First-principles data

| formula | symmetry | theory | difference between the direct and fundamental band gaps (HSE06+SOC) [eV] | decrease in the HSE06 bandgap on including SOC [eV] |
|---|---|---|---|---|
| Ba2AgBi | Fm-3m, no. 225 | HSE06 with spin-orbit coupling | 0.47 | 0.06 |
| Be2GeSiAs4 | P21, no. 4 | HSE06 with spin-orbit coupling | 0.31 | 0.09 |
| LiLaLuBiO6 | P21, no. 4 | HSE06 with spin-orbit coupling | 0.04 | -0.02 |
| Ga2SbP | I-42d, no. 122 | HSE06 with spin-orbit coupling | 0.09 | 0.11 |
| SnGe25Si14 | P-4 | HSE06 with spin-orbit coupling | 0.00 | 0.08 |
| AgCu2NbTe4 | P-42m, no. 111 | HSE06 with spin-orbit coupling | 0.62 | 0.11 |
| C4N5S3 | P21/c, no. 14 | HSE06 with spin-orbit coupling | 0.01 | 0.00 |
| β-indium(II) selenide | - | HSE06 with spin-orbit coupling | 0.00 | 0.03 |
| HgZn3Te4 | I-42m, no. 121 | HSE06 with spin-orbit coupling | 0.00 | 0.31 |
| Ca4Bi2O | I4/mmm, no. 139 | HSE06 with spin-orbit coupling | 0.33 | 0.56 |
| CuTaS3 | P-1, no. 2 | HSE06 with spin-orbit coupling | 0.55 | 0.01 |
| La3Bi5O12 | I-43m | HSE06 with spin-orbit coupling | 0.00 | 0.09 |
| Hg2Be2AuAlTe6 | C2 | HSE06 with spin-orbit coupling | 0.00 | 0.23 |
| NaBiTe2 | Fd-3m, no. 227 | HSE06 with spin-orbit coupling | 0.27 | 0.83 |
| InAl3Sb4 | Pmn21, no. 31 | HSE06 with spin-orbit coupling | 0.00 | 0.23 |
| GaAl3Sb2As2 | P-4m2 | HSE06 with spin-orbit coupling | 0.02 | 0.22 |